{"compound": "monoclinic ZrO2", "space_group": "P21/c", "system": "gallium atom occupying a zirconium lattice site next to a titanium atom occupying a zirconium lattice site (Ga_Zr–Ti_Zr), charge -1, atom: Ti with 7 O at 1.88 to 2.40 Å, part of the defect", "method": "HSE06 ΔSCF on r2SCAN geometries", "remark": "such values missed their lab check, which had only other elements", "Ti 2p BE shift referenced to the titanium-on-zirconium defect with charge 0 [eV]": -0.32}
{"compound": "tetragonal SrTiO3", "space_group": "I4/mcm", "system": "Cr on Ti's site, charge +2, atom: Ti with 6 O at 1.82 to 2.21 Å, 3.9 Å from the defect", "method": "PBEsol ΔSCF on r2SCAN geometries", "remark": "such values missed their lab check, which had only other elements; metastable, as the same atoms form a lower defect", "Ti 2p BE shift vs. pristine crystal [eV]": -0.06}
{"compound": "Ti3AlC(001)/monoclinic HfO2(001)/Ti3AlC(001)", "system": "Ti atom (bonded to 1 C at 2.08 Å, 4 Al at 2.77 to 2.92 Å and 4 Ti at 2.88 to 2.98 Å; 3.3 Å from the defect's centre; 4.1 Å into the electrode from the electrode's outer plane) at Cl on C's site (0.8 Å into the electrode from the electrode's outer plane) in a stack", "method": "r2SCAN ΔSCF", "remark": "atoms' shifts narrowly missed their lab check; one small model of the interface; includes a wider rearrangement of the stack; the stack's own moments are left out", "change in the same atom's Ti 2p binding energy on introducing the defect [eV]": -0.16}
{"compound": "orthorhombic-phase Hf0.5Zr0.5O2 with TiN(111) top and bottom electrodes", "system": "Ti atom (bonded to 1 H at 1.82 Å and 3 N at 2.05 to 2.11 Å; bonded to the added H; in the electrode's outer plane that the polarization points towards) at interstitial H (1.8 Å into the orthorhombic Hf0.5Zr0.5O2 from the electrode's outer plane that the polarization points towards) in a stack", "method": "r2SCAN ΔSCF", "remark": "atoms' shifts narrowly missed their lab check; one small model of the interface; the stack's own moments are left out", "change in the same atom's Ti 2p binding energy on introducing the defect [eV]": 0.18}
{"compound": "wurtzite AlN", "system": "titanium atom occupying an aluminum lattice site next to a zirconium atom occupying an aluminum lattice site (Ti_Al–Zr_Al), charge -2, atom: Ti with 4 N at 2.05 to 2.10 Å and 1 Zr at 2.60 Å, part of the defect", "method": "HSE06 ΔSCF on r2SCAN geometries", "remark": "such values missed their lab check, which had only other elements", "Ti 2p BE shift referenced to the titanium-on-aluminum defect with charge +1 [eV]": -5.95}
{"compound": "amorphous HfO2 and amorphous SiO2 between TiN(001) electrodes with 1.7 more O per nm²", "system": "Ti atom (bonded to 1 O at 2.02 Å and 4 N at 2.04 to 2.17 Å; 2.2 Å from the defect's centre; in the electrode's outer plane against the amorphous HfO2) at an N vacancy (in the electrode's outer plane against the amorphous HfO2) in a stack", "method": "LAK ΔSCF on r2SCAN geometries", "remark": "atoms' shifts narrowly missed their lab check; one small model of the interface; the stack has a lower, rebuilt form", "change in the same atom's Ti 2p binding energy on introducing the defect [eV]": -0.29}
{"compound": "ordered Hf0.5Zr0.5O2", "space_group": "Pc", "system": "titanium atom occupying a hafnium lattice site next to an yttrium atom occupying a hafnium lattice site (Ti_Hf–Y_Hf), polar orthorhombic phase, Hf and Zr in alternate (001) planes, charge -1, atom: Ti with 7 O at 1.82 to 2.50 Å, part of the defect", "method": "HSE06 ΔSCF on r2SCAN geometries", "remark": "such values missed their lab check, which had only other elements", "Ti 2p BE shift referenced to the titanium-on-hafnium defect with charge 0 [eV]": -0.28}
{"compound": "monoclinic HfO2(010) between TiN(001) electrodes", "system": "Ti atom (bonded to 4 N at 2.02 to 2.10 Å and 1 O at 2.35 Å; 2.2 Å from the defect's centre; in the electrode's outer plane) at an N vacancy (in the electrode's outer plane) in a stack", "method": "PBEsol ΔSCF on r2SCAN geometries", "remark": "atoms' shifts narrowly missed their lab check; one small model of the interface; the stack has a lower, rebuilt form", "change in the same atom's Ti 2p binding energy on introducing the defect [eV]": -0.28, "Ti 2p core-level shift in the initial-state approximation, with respect to the same atom in the absence of the defect [eV]": -0.29, "core-hole screening contribution to the Ti 2p shift with respect to the same atom in the absence of the defect [eV]": 0.01}
{"compound": "4H-SiC", "system": "titanium atom occupying a silicon lattice site next to an oxygen interstitial (Ti_Si–O_i), 4H polytype, charge -2, on the Si site with 4 C at 1.88 to 1.89 Å, atom: Ti with 1 O at 1.90 Å and 4 C at 2.06 to 2.11 Å, part of the defect", "method": "r2SCAN ΔSCF", "remark": "such values missed their lab check, which had only other elements", "Ti 2p BE shift referenced to the titanium-on-silicon defect with charge 0 [eV]": -0.84, "initial-state term of ΔE_B(Ti 2p) (reference: Ti on the Si site, defect charge 0) [eV]": -0.78, "final-state screening term in ΔE_B(Ti 2p) relative to Ti_Si(q = 0) [eV]": -0.06}
{"compound": "HfSiO4", "space_group": "I41/amd", "system": "N on O's site next to Ti on Hf's site, charge +1, atom: Ti with 7 O at 1.93 to 2.47 Å and 1 N at 2.16 Å, part of the defect", "method": "r2SCAN ΔSCF", "remark": "such values missed their lab check, which had only other elements", "Ti 2p BE shift referenced to the titanium-on-hafnium defect with charge 0 [eV]": -0.22, "initial-state term of ΔE_B(Ti 2p) (reference: Ti on the Hf site, defect charge 0) [eV]": -0.25, "final-state screening term in ΔE_B(Ti 2p) relative to Ti_Hf(q = 0) [eV]": 0.03}